Calculated properties

Compound; Space group; Method; Remark; Magnetic moment per atom [μB/atom]
Nb3Te2; I4/mmm, tetragonal; optB86b-vdW; -; 0.00
Cu3FeS4; I-42m; HSE06 hybrid DFT; -; 0.38
MgB; Cmcm, orthorhombic; r2SCAN meta-GGA; -; 0.00
Hf2Pd2In; P4/mbm, tetragonal; r2SCAN meta-GGA; -; 0.00
Nb3SeS3; P21/m, monoclinic; r2SCAN meta-GGA; -; 0.00
Cu2O; Fm-3m, cubic; r2SCAN meta-GGA; -; 0.00
Zr5TiN6; C2/m, monoclinic; DFT (PBEsol); -; 0.00
Cs2Te4O9; I-42d; r2SCAN meta-GGA; -; 0.00
Cu8Ti15IrO40; P1; HSE06 hybrid DFT; the magnetic order is undecided; 0.02
Pb15VS48; P1; r2SCAN+rVV10; -; 0.00
Heusler Pd2TiAl; Fm-3m, cubic; r2SCAN meta-GGA; -; 0.00
BiTe7S16; R-3m; HSE06+D3; -; 0.00
Fe8AuSe15; P1, triclinic; r2SCAN meta-GGA; -; 0.03
Cs2CaCl4; I4/mmm, tetragonal; r2SCAN meta-GGA; -; 0.00
NH4(HF)3F; R3c; r2SCAN+rVV10; -; 0.00
Hg4Se3S; Pmn21; r2SCAN+rVV10; -; 0.00
ScPd6Ga; Cmmm, orthorhombic; r2SCAN meta-GGA; -; 0.00
ScZrOs2; Fm-3m; r2SCAN meta-GGA; -; 0.00
GeSb4Se4; P-3m1, trigonal; r2SCAN meta-GGA; -; 0.00
RuW7S16; Cm, monoclinic; HSE06+D3; -; 0.00
HgAl2Se2; R-3m; rev-vdW-DF2; -; 0.00
NbGaGe; Fdd2, orthorhombic; r2SCAN+rVV10; -; 0.00
Gd5Pd2Sb; I4/mcm, tetragonal; r2SCAN meta-GGA; -; 4.93
Hf2CuP; P21/m; r2SCAN meta-GGA; -; 0.00